DFT results

Within r²SCAN+U and HSE06, InCoF6 [P-1, triclinic] is found to have a high-frequency relative permittivity of 2.48, an ε_ion of 4.56, an optical index n of 1.57, a birefringence magnitude of 0.037, a reflectance in the transparent region below the gap of 0.050 and an α_e of 8.23 Å³ per formula unit.

Within DFT (r2SCAN), SnSbO4 [Cmmm, orthorhombic] is found to have a Fröhlich coupling constant α for electrons of 1.56, a polaron binding energy E_pol (electron) of 92 meV, a polaronic electron mass of 0.89 m_e, a Fröhlich α (holes) of 1.74, a hole polaron binding energy of 102 meV and a m_pol (holes) of 0.96 m_e.

Within DFT (r2SCAN), TiIn2MgO6 [R3, rhombohedral] (remark: signs depend on the cell's orientation) is found to have a Pockels coefficient r33 of -6.06 pm/V, a Pockels coefficient r13 of -3.23 pm/V, a Pockels coefficient r11 of -2.86 pm/V, a Pockels coefficient r51 of -1.60 pm/V, a Pockels coefficient r22 of 0.45 pm/V and a Pockels coefficient r41 of 0.34 pm/V.

Within r²SCAN+U and HSE06, Sr3Mn2TiO9 [P-3m1] is found to have a static dielectric constant κ of 53.7.

Within HSE06 with spin–orbit coupling, holes in V2WO8 [Cm] is found to have a largest ratio of power factor to scattering time at 300 K of 9.4 ×10¹⁰ W/(m K² s), a largest ratio of power factor to scattering time at 600 K of 28 ×10¹⁰ W/(m K² s) and a largest ratio of power factor to scattering time at 900 K of 44 ×10¹⁰ W/(m K² s).

Electrons in HgF2 [Fm-3m] was studied in r²SCAN with spin–orbit coupling, where its largest ratio of power factor to scattering time at 300 K equals 2.3 ×10¹⁰ W/(m K² s), its largest ratio of power factor to scattering time at 600 K equals 6.4 ×10¹⁰ W/(m K² s) and its largest ratio of power factor to scattering time at 900 K equals 12 ×10¹⁰ W/(m K² s).

Within r²SCAN+rVV10, PtP2O6F2 [P-3, trigonal] is found to have a P–O nearest-neighbor distance of 1.52 Å, a P–F nearest-neighbor distance of 1.54 Å and a Pt–O nearest-neighbor distance of 1.99 Å.

Within r²SCAN+rVV10, SnCdSbAs [I212121, orthorhombic] (calculated at 600 K) is found to have a phonon thermal conductivity in the a direction inside one 100 nm grain of 1.2 W m-1 K-1, a κ_L along b in a single 100 nm grain of 1.3 W m-1 K-1 and a c-axis lattice thermal conductivity of a single 100 nm grain of 1.1 W m-1 K-1.

Within DFT (r2SCAN), CoMnTiSi [F-43m, cubic] is found to have a maximum e_33 over all directions of 0.81 C/m², a maximum longitudinal piezoelectric coefficient d_33* of 2.7 pC/N, a maximum piezoelectric strain constant in shear of 4.7 pC/N, a magnitude of the hydrostatic piezoelectric coefficient d_h of 0.0 pC/N, a piezoelectric voltage constant g_33 maximized over crystal orientation of 5.7 mV m/N and a (k_t²)_max of 0.3 %.

N-type conduction in defect chalcopyrite cadmium selenogallate was studied in HSE06 with spin–orbit coupling, where its S at carrier concentration 1e+18 cm⁻³ and T = 600 K equals -361 μV/K, its S at carrier concentration 1e+19 cm⁻³ and T = 600 K equals -176 μV/K and its S at carrier concentration 1e+20 cm⁻³ and T = 600 K equals -55 μV/K.

Within r²SCAN with spin–orbit coupling, electrons in Li3AlMo2O6(AsO4)2 [P-1] is found to have a S at carrier concentration 1e+18 cm⁻³ and T = 300 K of -698 μV/K, a S at carrier concentration 1e+19 cm⁻³ and T = 300 K of -499 μV/K, a S at carrier concentration 1e+20 cm⁻³ and T = 300 K of -304 μV/K and a S at carrier concentration 1e+21 cm⁻³ and T = 300 K of -126 μV/K.

Within DFT (r2SCAN), tricalcium tellurate (Ca3TeO6) [R-3, rhombohedral] is found to have a wavenumber of the most intense infrared band of 410 cm-1, an intensity of the strongest IR band of 1913 km/mol, a sum of IR intensities of 6351 km/mol and a wavenumber of the highest-lying longitudinal polar phonon of 725 cm-1.